Simulation summary

tetragonal Sr$_2$CaMg (space group No. 139)
functional: DFT (r2SCAN)
theoretical E$_g$: 0.0 eV

Rb2RhF8 (space group C2/m)
functional: hybrid DFT (HSE06)
theoretical E$_g$: 2.1 eV

AgSbS (space group Pnma)
functional: hybrid DFT (HSE06)
theoretical E$_g$: 0.8 eV

tetragonal Ba$_2$Au$_3$Ga$_4$Ge (space group No. 115)
functional: DFT (r2SCAN)
theoretical E$_g$: 0.0 eV